Sb vacancy in K3Au3Sb2 [R-3m] was studied in HSE06, where its ε(+/0) − Ev equals 1.38 eV and its Ec − ε(+/0) equals 0.01 eV.